Experiment gives MoN (phase not stated) a formation enthalpy of -70 kJ/mol. r²SCAN predicts that monoclinic MoN [P2_1/c] has a formation energy of -0.5 eV per atom. r²SCAN predicts that cubic EuGeO3 [Pm-3m] has a computed band gap of 0.0 eV. HSE06 gives orthorhombic PdHgS2 [Pnnm] a computed band gap of 1.9 eV. GGA-PBE gives trigonal Lu3O3ClF2 [P-3m1] a net magnetic moment of 0.0 μB per atom. r²SCAN predicts that tetragonal BeSrGe2S6 [I4/mcm] has a volume of 25 Å³ per atom. r²SCAN predicts that rhombohedral Mo3Li2Se4 [R-3] has a volume of 19 Å³ per atom. GGA-PBE gives cubic RuCrSrBaO6 [F-43m] a density of 6.40 g/cm³, an energy above competing phases of 118 meV/atom and a cohesive energy of 5.39 eV/atom. r²SCAN predicts that CuMn2F6 [P321] has a density of 4.33 g/cm³ and a cohesive energy of 4.25 eV/atom. r2SCAN+rVV10 predicts that monoclinic MgPbRb2Br6 [C2/m] has a density of 4.54 g/cm³, an energy above competing phases of 23 meV/atom and a cohesive energy of 3.16 eV/atom. r2SCAN+U predicts that monoclinic WMnCa2O6 [P2_1/c] has a density of 5.72 g/cm³ and an energy above competing phases of -22 meV/atom. a fit to the RPA's screening (on r2SCAN's bands) predicts that rhombohedral Ba2NBr [R-3m] has an inverse range of the screening of 1.23 Å⁻¹. LDA gives hexagonal Pt6LaB4 [P6/mmm] a net magnetic moment of 0.0 μB per atom. Experiment gives ZrTe5 (Cmcm) a band gap of 0.01 eV (single crystal, approximate, chemical vapour transport grown, resistivity peak at 145 K). r2SCAN+D4 predicts that orthorhombic ZrTe5 [Cmcm] has a computed band gap of 0.0 eV. r2SCAN+D4 gives Hg9O8F2 [P-1] a density of 10.23 g/cm³ and an energy above competing phases of 24 meV/atom. r²SCAN gives tetragonal TcOsInO6 [P-42_1m] a net magnetic moment of 0.0 μB per atom. HSE06 gives orthorhombic CuYBaSe3 [Cmcm] a computed band gap of 1.8 eV.